Simulation summary

Calculations on a (010) slab of CuLaCaTe3 (space group P21/m, #11) (4.3 Å thick layer) with r2SCAN yield an electron affinity of 3.27 eV.

Calculations on a sheet of GeBiTe3 (space group P-31m) (3 layers) with r²SCAN+D3(BJ) yield an electron affinity of 4.30 eV.

With HSE06, we obtain for the (010) surface of Ag2NiGaF8 (space group Cmmm) (3.7 Å film) (remark: doubtful) an electron affinity of 7.79 eV.

With PBEsol, we obtain for a (100) slab of Tl2Na3Br5 (space group C2/m, #12) (12.6 Å thick layer) an electron affinity of 2.92 eV.

With LDA, we obtain for a (11-20) slab of GaCs3F6 (space group R-3, #148) (13.4 Å thick layer) an electron affinity of 1.80 eV.

With PBEsol, we obtain for a (010) slab of Mn2SrF6 (space group C2/m, #12) (6.1 Å thick layer) (remark: not the ground state) an electron affinity of 2.25 eV.

With HSE06, we obtain for a (110) slab of TiNaCs2Br6 (space group Fm-3m, #225) (7.7 Å thick layer) (remark: doubtful) an electron affinity of 3.37 eV.

Calculations on a (100) slab of VCs2OF5 (space group I4mm, #107) (9.3 Å thick layer) with optPBE-vdW yield an electron affinity of 5.15 eV.